Computed values

Task: estimate the DFT-r2SCAN result for ZrFe4Zn in F-43m.
Answer: magnetization 1.18 T and spin polarisation at the Fermi level -65 %

Task: estimate the r2SCAN+rVV10 result for monoclinic C10H12CuN2O8S2 in No. 14.
Answer: magnetization 0.034 T

Task: estimate the r2SCAN+U result for orthorhombic MnGa2SbO8 in No. 65.
Answer: magnetization 0.19 T and spin polarisation at the Fermi level 94 %

Task: estimate the DFT-r2SCAN result for monoclinic Fe4NiPd3 intermetallic in No. 12.
Answer: magnetization 1.54 T and spin polarisation at the Fermi level -59 %

Task: estimate the DFT-r2SCAN result for tetragonal Fe2Co2Ni2GaAl in No. 115.
Answer: magnetization 1.33 T and spin polarisation at the Fermi level -38 %

Q: What does DFT-r2SCAN give for monoclinic Rh3Pd2B2 (rhodium palladium boride) in No. 12?
A: The magnetization is 0.061 T and the spin polarisation at the Fermi level is -10 %.

Task: estimate the DFT-r2SCAN result for orthorhombic La4AlGe3 (lanthanum aluminum germanide) in No. 25.
Answer: magnetization 0.003 T and spin polarisation at the Fermi level -10 %

Q: What does r2SCAN+U give for monoclinic CeHg2In3Br6 (cerium mercury indium bromide) in No. 12?
A: The magnetization is 0.026 T.

Task: estimate the r2SCAN+U result for RbMn3(CO3)4 in R32.
Answer: magnetization 0.71 T and spin polarisation at the Fermi level 100 %

Q: What does DFT-r2SCAN give for rhombohedral V11W2 intermetallic in No. 166?
A: The magnetization is 0.023 T and the spin polarisation at the Fermi level is 0.0 %.

Task: estimate the DFT-r2SCAN result for cubic V6MnSi (vanadium manganese silicide) in No. 200.
Answer: magnetization 0.012 T and spin polarisation at the Fermi level -3 %

Q: What does DFT-r2SCAN give for Fe3Ni in I4/mmm?
A: The magnetization is 2.30 T and the spin polarisation at the Fermi level is -49 %.

Q: What does r2SCAN+rVV10 give for monoclinic TlAgPuCl5 (thallium silver plutonium chloride) in No. 15?
A: The magnetization is 0.25 T.

Task: estimate the r2SCAN+U result for trigonal KCeCr2O8 (potassium cerium chromium oxide) in No. 164.
Answer: magnetization 0.053 T

Q: What does r2SCAN+rVV10 give for monoclinic K2InPuBr6 (potassium indium plutonium bromide) in No. 14?
A: The magnetization is 0.17 T.

Task: estimate the DFT-r2SCAN result for Mn5Pd15B in P4/mmm.
Answer: magnetization 0.90 T and spin polarisation at the Fermi level -26 %

Task: estimate the DFT-r2SCAN result for triclinic Pd14Te (palladium telluride) in No. 2.
Answer: magnetization 0.16 T and spin polarisation at the Fermi level -57 %

Q: What does r2SCAN+U give for monoclinic Al2V2O7 (aluminum vanadium oxide) in No. 15?
A: The magnetization is 0.19 T.

Q: What does r2SCAN+U give for monoclinic SrNiRuO6 (strontium nickel ruthenium oxide) in No. 5?
A: The magnetization is 0.20 T.

Q: What does r2SCAN+U give for ZnNi2SbO6 in R3?
A: The magnetization is 0.34 T and the spin polarisation at the Fermi level is 100 %.

Task: estimate the DFT-r2SCAN result for tetragonal Mn2Fe3 intermetallic in No. 123.
Answer: magnetization 0.47 T and spin polarisation at the Fermi level -38 %

Q: What does DFT-r2SCAN give for Gd2Re2Si2B in C2/m?
A: The magnetization is 1.34 T and the spin polarisation at the Fermi level is 9 %.

Task: estimate the r2SCAN+U+rVV10 result for triclinic Ni(NH2SO3)2·4H2O in No. 2.
Answer: magnetization 0.098 T

Task: estimate the DFT-r2SCAN result for trigonal SrLaOsO6 (strontium lanthanum osmium oxide) in No. 163.
Answer: magnetization 0.083 T and spin polarisation at the Fermi level 100 %